Calculated properties

compound; symmetry; functional; result
C18H18Cu3N18Na2O6; P-1; r2SCAN+rVV10; Weiss temperature θW 27 K
Zn4B6O12Te; I-43m; r2SCAN + spin-orbit coupling; "valence-band split-off energy 0.36 eV; SOC-induced valence-band spin splitting 0.00 meV; spin splitting ΔCB 0.00 meV"